HSE06 ΔSCF on r2SCAN+rVV10 geometries run on pristine AlN (10-10) facet, C atom (bonded to 2 H and C, and to Al of the surface) of intact adsorbed AlEt3, areal coverage of 1.08 per square nanometer (remark: its lab check passed, but had no case like this; partly dissociated, with a bond stretched by over 18%; at best metastable, as a reacted form is lower) finished: C 1s BE (vs. E_vac of the adsorbate-free surface, one-point calibration to experiment) = 289.24 eV
r2SCAN ΔSCF on r2SCAN+rVV10 geometries run on hydroxyl-terminated bixbyite Y2O3(111) with 3.1 bridging OH groups per square nanometer, C atom (in C5H7O2; bonded to O and 2 C; one of 2 alike) of reacted acetylacetone (enol) (split into C5H7O2 (on Y) and H (on O)), areal coverage of 0.52 per square nanometer (remark: its lab check passed, but had no case like this; other products may be lower; less sure, as electrons probably drifted into a level that the hole pulls down) finished: C 1s BE (vs. E_vac of the adsorbate-free surface, one-point calibration to experiment) = 291.18 eV
HSE06 ΔSCF on r2SCAN+rVV10 geometries run on hydroxylated (010) face of beta-Ga2O3 bearing 5.8 terminal and 5.8 bridging OH groups per square nanometer, C atom (in C2F3O2; bonded to 2 O and C) of the adsorbed product of the step OH* + CF3COOH → O2CCF3* + H2O, areal coverage of 0.73 per square nanometer (remark: its lab check passed, but had no case like this; the product may have lower forms; less sure, as electrons probably drifted into a level that the hole pulls down) finished: C 1s BE (vs. E_vac of the adsorbate-free surface, one-point calibration to experiment) = 294.56 eV
HSE06 ΔSCF on r2SCAN+rVV10 geometries run on hydrogen-passivated Ge(100)-2×1 surface with a single H on every dimer atom, C atom (in C5H5Mg; bonded to H, 2 C and Mg; one of 5 alike) of the adsorbed product of the step Ge-H* + MgCp2 → Ge-Mg(C5H5)* + CpH, areal coverage of 0.78 per square nanometer (remark: its lab check passed, but had no case like this; the product may have lower forms) finished: C 1s BE (vs. E_vac of the adsorbate-free surface, one-point calibration to experiment) = 289.54 eV